Computed values

Q: What does BEEF-vdW give for the (10$\bar{1}$0) face of ZrTi$_{5}$ intermetallic [#189] (d$_{slab}$ = 8.9 Å)?
A: The vacuum work function is 3.4 eV.